Simulation summary

harmonic transition-state theory on optB88-vdW//rev-vdW-DF2 gives the reaction Ti(CH3CH(CH3)O)4* → Ti(CH3CH(CH3)O)3* + CH3CH(CH3)O* on Si-terminated C54-TiSi2(111) precovered with 7.7 CH3 per nm² (in-plane cell area 1.82 nm²) (remark: the same calculation in rev-vdW-DF2 missed its lab check on clean surfaces' barriers; the surface itself rearranges; the layer rearranges into a higher form than its reference, and a lower one may exist; a lower path, on which other bonds change too, may exist; may be too fast, as any rise to the separated fragments isn't counted) a log10 of the reactive sticking probability at 300 °C, assuming no blocking by the layer of -25.1.

harmonic transition-state theory on optB88-vdW//rev-vdW-DF2 predicts that the reaction Ru(EtCp)2* → Ru(cyclo[C(CH2CH3)CCHCHCH])(EtCp)* + H* on Ru(10-15) precovered with 5.9 CO per nm² (in-plane cell area 1.69 nm²) (remark: the same calculation in rev-vdW-DF2 missed its lab check on clean surfaces' barriers; the barrier may be too low, as DFT didn't follow the whole path; any barrier to entering the layer is left out; may be too fast, as any rise to the separated fragments isn't counted) has a log10 of the reactive sticking probability at 300 °C, assuming no blocking by the layer of 0.0.

harmonic transition-state theory on RPBE//rev-vdW-DF2 gives the reaction MoH2(EtCp)2* → MoH2(cyclo[C(CHCH3)CHCHCHCH])(EtCp)* + H* on Mo(110) precovered with 1.7 (EtCp) per nm² (in-plane cell area 1.75 nm²) (remark: may be too fast, as any rise to the separated fragments isn't counted) a log10 of the reactive sticking probability at 300 °C, assuming no blocking by the layer of -10.3.

harmonic transition-state theory on rev-vdW-DF2 gives the reaction RuCl₂(CO)₃* → RuCl₂(CO)₂* + CO* on Al-terminated RuAl(100) precovered with 3.7 C₂H₅ per nm² (A = 1.07 nm²) (remark: this method missed its lab check on clean surfaces' barriers; may be too fast, as any rise to the separated fragments isn't counted) a log10 of the reactive sticking probability at 300 °C, assuming no blocking by the layer of 0.0.

harmonic transition-state theory on optB88-vdW//rev-vdW-DF2 predicts that CF$_3$CHO* → CF$_3$CO* + H* on Ir(111) precovered with 3.9 N/nm² (in-plane cell area 1.03 nm²) (remark: the same calculation in rev-vdW-DF2 missed its lab check on clean surfaces' barriers; any barrier to entering the layer is left out) has a log10 of the reactive sticking probability at 300 °C, assuming no blocking by the layer of -0.4.

harmonic transition-state theory on optB88-vdW//rev-vdW-DF2 gives the conversion of adsorbed CH$_3$CH(CH$_3$)OH to adsorbed CH$_3$CH(CH$_3$)O plus adsorbed hydrogen on Rh(111) covered beforehand by 1.3 hfac per nm² (1.57 nm² cell, hfac: hexafluoroacetylacetonate) (remark: the same calculation in rev-vdW-DF2 missed its lab check on clean surfaces' barriers; the barrier may be too high, as the path starts above the reactants' lowest state; any barrier to entering the layer is left out; may be too fast, as any rise to the separated fragments isn't counted) a log10 of the reactive sticking probability at 300 °C, assuming no blocking by the layer of -0.3.

harmonic transition-state theory on r2SCAN+rVV10//rev-vdW-DF2 predicts that the reaction Mo((CH3)3CN)2(N(CH3)2)2* → Mo((CH3)3CN)2(CH3NCH2)(N(CH3)2)* + H* on Si-terminated tetragonal MoSi2(112) precovered with 19.4 Mo per nm² (in-plane cell area 1.65 nm²) (remark: the same calculation in rev-vdW-DF2 missed its lab check on clean surfaces' barriers; only an estimate, as no saddle converged; may be too fast, as any rise to the separated fragments isn't counted) has a reactive sticking coefficient at 300 °C (log10) of 0.0.

harmonic transition-state theory on rev-vdW-DF2 predicts that Co(CH$_2$CHCH$_2$)(CO)$_3$* → Co(CO)$_3$* + CH$_2$CHCH$_2$* on the (100) face of CoSi, Co/Si-terminated, with 15.4 H nm⁻² preadsorbed (in-plane cell area 1.56 nm²) (remark: this method missed its lab check on clean surfaces' barriers; DFT didn't follow the whole path; may be too fast, as any rise to the separated fragments isn't counted) has a log10 of the reactive sticking probability at 300 °C, assuming no blocking by the layer of -5.5.

harmonic transition-state theory on r2SCAN+rVV10//rev-vdW-DF2 gives the reaction Al(C2H5)3* → Al(C2H5)2* + C2H5* on Al/Sc-terminated Al3Sc(111) precovered with 2.5 (MeCp) per nm² (2.03 nm² cell) (remark: the same calculation in rev-vdW-DF2 missed its lab check on clean surfaces' barriers; the layer rearranges into a higher form than its reference, and a lower one may exist; may include a further rebuilding of the surface; any barrier to entering the layer is left out; may be too fast, as any rise to the separated fragments isn't counted) a log10 of the reactive sticking probability at 300 °C, assuming no blocking by the layer of -9.2.

harmonic transition-state theory on rev-vdW-DF2 gives the reaction Ni(iPr-dad)2* → Ni(CH3CH(CH3)NCHCHNC(CH3)CH3)(iPr-dad)* + H* on Al/Ni-terminated NiAl(110) precovered with 1.8 CH3CH(CH2)CH3 per nm² (1.64 nm² cell, iPr-dad: 1,4-diisopropyl-1,4-diazabutadiene) (remark: this method missed its lab check on clean surfaces' barriers; any barrier to entering the layer is left out; may be too fast, as any rise to the separated fragments isn't counted) a log10 of the reactive sticking probability at 300 °C, assuming no blocking by the layer of -3.0.

harmonic transition-state theory on rev-vdW-DF2 gives SiH$_3$N(CH$_3$)$_2$* → SiH$_2$N(CH$_3$)$_2$* + H* on Ru/Si-terminated CsCl-type RuSi(110) with 12.3 F/nm² preadsorbed (in-plane cell area 0.97 nm²) (remark: this method missed its lab check on clean surfaces' barriers; the layer has a lower arrangement that the search missed; the surface itself rearranges; counts from the reactant's rearranged layer; may include a further rebuilding of the surface; any barrier to entering the layer is left out; may be too fast, as any rise to the separated fragments isn't counted) a log10 of the reactive sticking probability at 300 °C, assuming no blocking by the layer of 0.0.

harmonic transition-state theory on optB88-vdW//rev-vdW-DF2 predicts that the reaction Ni(CH2CHCH2)(Cp)* → Ni(Cp)* + CH2CHCH2* on Si-terminated NiSi2(111) precovered with 5.2 CH2CHCH2 per nm² (in-plane cell area 1.15 nm²) (remark: the same calculation in rev-vdW-DF2 missed its lab check on clean surfaces' barriers; the barrier may be too high, as the path starts above the reactants' lowest state; counts from the reactant's rearranged layer; the top may be too high, as its layer is in a higher form than the reactant's; the search may have missed a lower arrangement of the layer; the path may rise further; a lower path may have been missed; only an estimate, as no saddle converged; may be too fast, as any rise to the separated fragments isn't counted) has a log10 of the reactive sticking probability at 300 °C, assuming no blocking by the layer of -33.1.